Formula  Space group  Case  Functional  Remark  Result
InGaZnO4 (R3m) with P on 11.1% of the In sites (1.4×10²¹ cm⁻³)  -  crystal with Ga and Zn in separate layers, periodic array of neutral dopants, at the undoped r2SCAN lattice, site symmetry m, no spin-orbit coupling  r²SCAN  not checked against measurements; another form is close in energy, and other methods may prefer it; the conduction band edge is ill-defined  doping-induced shift of the lowest level of the split conduction band edge -0.871 eV; spectral weight of the lowest level of the split conduction band edge 38 %; change in energy on doping of the second-lowest level arising from the conduction band edge splitting 0.437 eV; spectral weight of the second-lowest level formed by splitting of the conduction band edge E$_{c}$ 58 %
Si dangling bond (backed by two N and one O) near the interface of SiO2 on Si3N4  -  0.7 Å into the amorphous Si3N4 from interface 2, total charge +1, reaction: Si-H → bare Si + H on a nearby anion  HISS  one path at one site in one model; the reactants have a lower arrangement; not checked against measurements  E$_{a}$,fwd 1.80 eV; energy of the final state relative to the initial state -0.79 eV
S replacing Ir at the coincidence interface of IrAl(110) with O-terminated α-quartz SiO$_{2}$(0001)  -  substitutional at the most loosely packed Ir site, 1.27 nm² per solute, 10:6 supercell matching, rotation 0°, in-plane strain in SiO$_{2}$ of 1.4% and -0.6%  r²SCAN  not checked against measurements; an idealized interface, with no sites tried inside the SiO2; the partner has distorted; the host has moments that may be an artifact; the solute relaxes over 1 Å off that site  segregation energy E$_{seg}$ (zero: solute substituting in bulk IrAl, negative: bound) -4.76 eV
Nb (niobium metal)  No. 229  Cr_Nb at the unstable stacking fault along the 1/2[1-11] slip path on (110)  r²SCAN  -  μ(Cr) at the nearest site to the fault plane 2.69 μ_B; magnetic moment of Cr far from the fault 2.74 μ_B
monoclinic gallia  -  K$_{\mathrm{Ga}}$, charge +1, spin 3/2, on the Ga site with 4 O at a mean 1.84 Å, about C1 symmetry, nucleus: O with 2 Ga at 1.98 to 1.99 Å and 1 K at 2.22 Å, with the most spin  DD-PBE0 on HSE06 geometries  a lower, rearranged state exists  isotropic ¹⁷O hyperfine constant A$_{iso}$ -17.0 MHz; ¹⁷O anisotropic HFCC A$_{aniso}$ (A∥ = A$_{iso}$ + 2A_aniso) -44.1 MHz; quadrupolar coupling constant χ of oxygen-17 -13.6 MHz; spin density integrated over the atom's Voronoi cell 0.860 electrons
α-Al$_{2}$O$_{3}$(0001) hydroxylated to 15.3 bridging OH/nm²  -  reaction O-H* + (O)2WF4* → (O)3WF3* + HF (later ligand exchange; following O-H* + WF6 → O-WF5* + HF and then O-H* + O-WF5* → (O)2WF4* + HF; the grafted W is bonded to two O and one OH of the surface), calculated in a cell of 1.37 square nanometers  HSE06-D3(BJ)//r²SCAN+rVV10  not checked against measurements  energy of reaction including desorption of the gaseous product 0.82 eV; best-site reaction energy to the separated products 0.70 eV; ΔE$_{rxn}$ to the adsorbed products, prior to product desorption 0.36 eV; desorption energy of the gaseous byproduct 0.46 eV
Zn_Cu in Cu(100) (site depth 1.8 Å)  -  -  rev-vdW-DF2  this method missed its lab check on pure metals  substitution energy of Zn for Cu relative to bulk Zn and bulk Cu -0.20 eV; energy change on moving the impurity to this site from an equivalent site 5.4 Å below the surface 0.04 eV
the aqueous cleavage of the Ge-Si bond of GeH2(OH)-SiH3 (a cluster model of SiGe) by HF with H3O⁺  -  3 further explicit waters, etchant at 1 mol/L, its parts already together, direct path with no adduct  ωB97M-V/C-PCM//B3LYP-D4  this method missed its lab check; ωB97M-V's barriers for Ge and SiGe are far above those from measured etch rates  largest free energy barrier at 25 °C measured from the reactants or any preceding minimum 190.7 kJ/mol; log10(k$_{Eyring}$/s⁻¹) per bond at 25 °C with 1 mol/L pre-associated etchant -20.6
Ta$_{2}$C (tantalum hemicarbide)  No. 164  diffusion of interstitial Na  r²SCAN  -  Q$_{Bader}$(Na), lowest-energy state 0.59 e; μ(Na) in the lowest-energy state 0 μ_B; relaxation volume in the lowest-energy state 16.1 Å^3; shortest Na–Ta interatomic distance in the most stable configuration 2.38 Å; shortest Na–C interatomic distance in the most stable configuration 2.44 Å
wurtzite cadmium selenide  -  Mn$_{\mathrm{Cd}}$  HSE  this method missed its lab check  only stable charge state q 0.00 e
Ni$_{2}$Al$_{3}$  No. 164  La$_{\mathrm{Ni}}$  r²SCAN  not checked against measurements  dissolution energy of La with elemental bulk La and Ni as reference states 3.14 eV
low-density amorphous structure of InGaZnO$_{4}$ at 5.24 grams per cubic centimetre  -  O atom (neighbours Ga at 1.81 Å (which has 4 O), In at 2.06 Å (5 O), In at 2.11 Å (6 O); 2.13 Å from the defect) at an O vacancy (charge +2; the missing O was bonded to 1 In, 1 Ga and 1 Zn; nearest metals Ga at 2.4 Å, In at 2.5 Å, Zn at 2.6 Å, Ga at 2.8 Å and Zn at 3.3 Å)  HSE06 ΔSCF on r²SCAN geometries  not checked against measurements; a learned potential made the glass; without the cell's charged background, about 0.2 eV higher per unit of positive charge  core-electron binding energy shift ΔCEBE of O 1s from the O mean in the defect-free film 0.68 eV
monoclinic zirconium oxide  -  C$_{\mathrm{O}}$-Sc$_{\mathrm{Zr}}$ pair, charge +1, spin 1, on the O site with 3 Zr at a mean 2.09 Å, about C1 symmetry, nucleus: O with 1 Sc at 2.19 Å and 3 Zr at 2.19 to 2.24 Å, 2.68 Å from the atom with the most spin  r²SCAN on HSE06 geometries  -  quadrupolar coupling constant χ of oxygen-17 -0.67 MHz; spin density integrated over the atom's Voronoi cell 0.040 electrons
an extra F atom in amorphous Ti47N33O20  -  mean over cells  r²SCAN  not checked against measurements; a site's energy may be too low, if the glass itself settled; a most stable site has a host atom moved to another place, and a lower one may have been missed; the glass itself settled at a site, which makes this unsure; the glass itself settled at a saddle, which makes this unsure; a cell of the glass isn't fully settled; the settled glass's own saddles weren't calculated, which makes the barrier unsure; a learned potential made the glass  zero-point shift in the diffusion activation energy 0.00 eV
non-crystalline Ga-Zn oxide of metal composition Ga:Zn = 1:5  -  Zn atom (bonded to 4 O at 1.93 to 2.12 Å), quenched structure 4, no defects  LAK on r²SCAN geometries  such values missed their lab check; a learned potential made the glass  electric quadrupole interaction constant C_Q(⁶⁷Zn) 19.0 MHz
reaction HI* → H* + I* on Ru(0001) precovered with 1.3 hfac per nm²  -  1.59 nm² cell, hfac: hexafluoroacetylacetonate  RPBE//rev-vdW-DF2  the clean surface's value is doubtful; the saddle is mainly another motion than the bond's breaking; the clean surface's cell may differ in width  ΔE$_{a}$,app (covered − clean), with gas-phase reference states 0.02 eV
AlN  P63mc  ordered alloy with O on 1 of 8 N sites, wurtzite structure, neutral Al8N7O cell of symmetry P1, in tension along [0001], other stresses relaxed  r²SCAN  not checked against measurements; the cell distorts with no load, and only one orientation of that was followed; a metastable form, as the cell has a lower one with no load; earlier instabilities weren't tested  Δσ$_{ideal}$/σ$_{ideal}$(pure host) -14.9 %
Ni$_{3}$Si (trinickel silicide)  No. 221  L1₂ structure, shear on (111) along [11-2], all other stresses relaxed  GGA-PBEsol  past the first instability in r2SCAN  Cauchy shear stress τ under 7% shear deformation 5.82 GPa; Cauchy shear stress τ under 10.5% shear deformation 7.65 GPa; Cauchy shear stress τ under 14% shear deformation 8.61 GPa; Cauchy shear stress τ under 15.8% shear deformation 8.72 GPa; Cauchy shear stress τ under 17.5% shear deformation 8.63 GPa; Cauchy shear stress τ under 19.2% shear deformation 8.35 GPa
cubic Y2O3  Ia-3  Al on Y's site next to Al on Y's site, charge -1, spin 1/2, on the Y site with 6 O at a mean 2.28 Å and the Y site with 6 O at a mean 2.28 Å, about C1 symmetry, nucleus: Y with 6 O at 2.27 to 2.35 Å, 3.8 Å from the atom with the most spin  DD-PBE0 on HSE06 geometries  -  spin density integrated over the atom's Voronoi cell 0.092 electrons
NbB$_{2}$ (niobium diboride)  No. 191  Sn$_{\mathrm{B}}$  optB86b-vdW on r²SCAN geometries  not checked against measurements  dissolution energy of Sn with elemental bulk Sn and B as reference states 8.31 eV
the reaction AlH(CH3)2* → Al(CH3)2* + H* on Al/Sc-terminated Al3Sc(111) precovered with 2.5 (MeCp) per nm²  -  2.03 nm² cell  rev-vdW-DF2  this method missed its lab check on clean surfaces' barriers; the surface itself rearranges; the layer rearranges into a higher form than its reference, and a lower one may exist; may include a further rebuilding of the surface  E$_{TS}$ − E$_{IS}$, with the adsorbed reactant as initial state 0.27 eV; reverse activation barrier from the separately adsorbed products 0.41 eV; E$_{TS}$ relative to the gas-phase reactant -0.95 eV
Ir  Fm-3m  Re on Ir's site at the 1/2⟨110⟩ edge dislocation, Burgers vector 1/2⟨110⟩, line along ⟨112⟩, glide plane (111), one defect per 9.4 Å of line  RPBE on PBEsol geometries  the same calculation in r2SCAN missed its lab check in other metals  segregation energy to the dislocation, sign chosen so that positive means attraction 0.19 eV
wurtzite Al$_{0.86}$Sc$_{0.14}$N(0001) film sandwiched between two Rh(111) electrodes under short-circuit boundary conditions  -  8 cation layers thick, ordered alloy with zigzag minority-cation chains, fcc Rh strained to match the film, abrupt interfaces, single domain, layers numbered from the interface the polarization points away from  r²SCAN+rVV10  not checked against measurements  mean QTAIM charge of the cations in cation plane 7 2.32 e; mean QTAIM charge of the cations in cation plane 8 2.23 e
ZrSiO$_{4}$ (zirconium orthosilicate)  No. 141  vanadium at the Si position  DD-RSH-CAM  less sure for a partly filled d or f shell; the carriers may be the host's own; a charge may not be stable; this method missed its lab check  trap level E$_{t}$ − E$_{v}$ (2-/1-) 7.25 eV; trap depth E$_{c}$ − E$_{t}$ (2-/1-) 0.74 eV; trap level E$_{t}$ − E$_{v}$ (3-/2-) 7.59 eV; trap depth E$_{c}$ − E$_{t}$ (3-/2-) 0.41 eV
ZB indium(III) phosphide  -  Si$_{\mathrm{In}}$-H$_{\mathrm{i}}$ pair, charge +1, spin 1/2, about C3v symmetry, nucleus: P with 4 In at 2.55 to 2.56 Å, 8.67 Å from the atom with the most spin, mean of 3 alike  r²SCAN on HSE06 geometries  this charge is never the stable one; the isotropic part lacks core polarization  isotropic hfcc a(³¹P) 32.5 MHz; axial hyperfine parameter b of phosphorus-31 (with A∥ = a + 2b) 4.96 MHz
gaseous Sn(Me-amd)2  -  name: bis(N,N'-dimethylacetamidinato)tin  G0W0@ωB97X-D3(BJ)//ωB97X-D3(BJ)  not checked against measurements  IE of occupied level 20, numbered from the top with degenerate levels merged 23.5 eV; IE of occupied level 21, numbered from the top with degenerate levels merged 26.1 eV; IE of occupied level 22, numbered from the top with degenerate levels merged 28.7 eV
additional germanium atom in the amorphous Ni$_{60}$Nb$_{40}$ matrix  -  largest interstitial voids as initial sites, relaxed, arithmetic mean over sites  RPBE on r²SCAN geometries  the same calculation in r2SCAN missed its lab check; a learned potential made the glass; single hops understate the barrier to diffusion  lowest barrier for a single hop 1.16 eV
zinc-blende aluminum arsenide  -  V$_{\mathrm{As}}$-H$_{\mathrm{i}}$ pair, charge -1, Cs symmetry, atom: the defect's H, with 2 Al as neighbours  r²SCAN  -  on-site force constant along the stiffest axis (all other atoms fixed) 10.7 eV/Å²; on-site IFC (intermediate axis, other atoms fixed) 1.03 eV/Å²; self-force constant along the softest principal axis with the rest of the lattice frozen 0.90 eV/Å²; harmonic zero-point energy difference (H minus D) 49 meV
InSb (space group F-43m) doped with 4.5×10²⁰ cm⁻³ Sc occupying 3.12% of the In sublattice  -  periodic dopant array, charge state q = 0, cell fixed to the undoped r2SCAN+rVV10 lattice, no SOC  HSE06 on r²SCAN geometries  not checked against measurements  number of free carriers per dopant atom in the host bands 0.00; calculated intrinsic band gap of the host material 0.317 eV; calculated gap between occupied and unoccupied bands of the doped supercell at the sampled k-points 0.479 eV
α-cristobalite SiO$_{2}$(101) slab bearing 4.9 single silanols (≡Si-OH) per square nanometer of surface  -  band of the C-C stretch of CH3 bonded to C (mixed with the rock of CH3 bonded to C; the higher in wavenumber of 2 such; one mode per cell) at the reacting site after the step O-HfCl3* + iPrOH → O-HfCl2(OiPr)* + HCl (earlier: HfCl4 binds at O-H and loses Cl as HCl), cell covering 1.6 square nanometres  r²SCAN+rVV10  not checked against measurements; the product may have lower forms  IR intensity per cell with the field normal to the surface 3.1 km/mol
Nd/Al co-doped CaTiO$_{3}$ perovskite (2 Nd replacing Ca and 2 Al replacing Ti per 8 f.u.)  -  one quasi-random atomic arrangement, vanishing stress tensor, symmetry Pm, pseudo-cubic axes a, b, c from shortest to longest  GGA-PBEsol  not checked against measurements; the perovskite cell's tilts and polarity may come from its cation order; the cell is polar, so this may be a frozen ferroelectric's response; includes local shifts around the defects  ionic polarization P$_{ion}$ (nominal charges) 3.6 μC cm⁻²
amorphous phase of In-Ga-Zn-O with 3:2:1 cation stoichiometry  -  In atom (with a share of the trapped electrons; neighbours O at 2.15, 2.17, 2.29 and 2.44 Å; nearest metal Zn at 2.75 Å; 3.81 Å from the defect) at interstitial H (charge -1; as a hydroxyl; nearest metals Zn at 2.4 Å, Ga at 2.4 Å, Ga at 2.5 Å, Ga at 2.7 Å and In at 2.9 Å)  LAK ΔSCF on r²SCAN geometries  not checked against measurements; a learned potential made the glass; metals trap two of the electrons, and in HSE06 such forms are almost never as stable as charge +1; includes a lasting rearrangement of the glass; without the cell's charged background, about 0.2 eV higher per unit of positive charge  core-electron binding energy shift ΔCEBE of In 3d from the In mean in the defect-free film 0.00 eV